Simulation summary

Q: What does LDA give for CGSe (CuGaSe$_2$) (No. 8)?
A: The configurational energy (I$\bar{4}$2d ordering taken as zero) is 65.69 meV per atom.

Task: estimate the r²SCAN result for CdGeAs2 (Pmm2) (remark: doubtful: it includes the strain energy of another functional's geometry).
Answer: configurational energy (I$\bar{4}$2d ordering taken as zero) 71.61 meV per atom